Simulation summary

Calculations on Ti on Hf's site next to interstitial H in HfZrO4 (Pc) (polar orthorhombic phase, Hf and Zr in alternate (001) planes, charge -2, spin 1/2, about C1 symmetry) with PBEsol on HSE06 geometries yield a net spin on all the H atoms of 0.01 electrons, a net spin on all the Hf atoms of 0.01 electrons, a net spin on all the O atoms of 0.08 electrons, a net spin on all the Ti atoms of 0.85 electrons and a net spin on all the Zr atoms of 0.05 electrons. Calculations on the H interstitial in zircon-type ZrSiO4 (defect charge 0, electron spin 1/2, point symmetry ~C1) with DD-PBE0 on HSE06 geometries (remark: this charge is never the stable one) yield a net spin on all the H atoms of 0.02 electrons, a net spin on all the O atoms of 0.21 electrons, a net spin on all the Si atoms of 0.02 electrons and a net spin on all the Zr atoms of 0.75 electrons. With r²SCAN on HSE06 geometries, we obtain for a complex of the H interstitial and a Mg dopant on a Ti site in anatase (TiO2) (net charge 0, electron spin 1/2, roughly Cs local symmetry) (remark: this charge is never the stable one) a net spin on all the H atoms of 0.00 electrons, a net spin on all the Mg atoms of 0.00 electrons, a net spin on all the O atoms of 1.06 electrons and a net spin on all the Ti atoms of -0.06 electrons.